r2SCAN+rVV10 run on hydroxyl-covered monoclinic HfO2(-111) with OH densities of 2.3 nm⁻² (terminal) and 2.3 nm⁻² (bridging), surface O atom (bonded to Hf, and to Hf of the adsorbate; accepting an H bond from O; level with the adsorbate-free surface's top heavy atom) beside the adsorbed product of the step O-H* + Hf(OtBu)4 → O-Hf(OtBu)3* + tBuOH, adsorbed at an areal density of 0.76/nm² (remark: the product may have lower forms) finished: bond length O-Hf = 2.02 Å, bond length O-Hf (to the adsorbate) = 1.92 Å, hydrogen-bond length from H to its acceptor (accepted from O) = 1.98 Å